ordered LaPtSb0.5P0.5 (space group P3m1), (11-20) surface plane, 8.8 Å thick layer; hybrid DFT (HSE06) (remark: doubtful: this k-mesh is coarse for a metal); VBM depth below vacuum: 3.94 eV
Pt2RhSn4 (space group R-3m), (10-11) surface plane, 3.6 Å thick layer; PET-OMAD-S (machine-learned potential); surface energy: 0.86 J m-2
Al3Au2Hf2IrZr (space group Amm2), neutral vacancy on the Zr sublattice (V_Zr), cell size N_atoms = 36; vdW-DF-C09; density of states within about 0.4 eV of the Fermi energy: 0.594 states/eV per atom
Z-phase CrNNb, P replacing N (P_N), 1 out of 8; PET-OMAD-S (machine-learned potential); substitution energy: 4.06 eV
Cu3Pt5 (space group P1), Zn replacing Pt (Zn_Pt) (site 4 of 5), 1 out of 15; hybrid DFT (HSE06); density of states within about 0.4 eV of the Fermi energy: 0.509 states/eV per atom
Ag2Au2Mg3 (space group C2/m); HISS; density of states within about 0.4 eV of the Fermi energy: 0.226 states/eV per atom
As2Bi4S3 (space group P-3m1), neutral vacancy on the S sublattice (V_S) (3-fold site), 36-atom simulation cell, with respect to the elemental phases; HSE06+D3(BJ) (remark: doubtful: it includes the strain energy of another functional's geometry); E_form: 1.96 eV
Al2CrCu (space group P4/mmm), Fe replacing Cr (Fe_Cr), 1 out of 8; MACE-MPA-0 (machine-learned potential); substitution energy: -0.50 eV